LDA predicts that Au2MgSiTe4 (space group I-4) (remark: doubtful: the gap is so narrow that the bands may be crossed or inverted) has a computed band gap Eg of 0.10 eV. OFR2 gives La2AuAg3 (space group Pmm2) (at 4 GPa) a DOS within ~0.2 eV of EF of 0.848 states/eV per atom. HSE gives NNi₃Sn (space group Pm3̄m, No. 221) (-1.5% biaxial strain in the (111) plane) a DOS within ~0.2 eV of EF of 0.316 states/eV per atom. HSE predicts that N₄TiY₃ (space group Pm, No. 6) has a computed band gap Eg of 0.00 eV.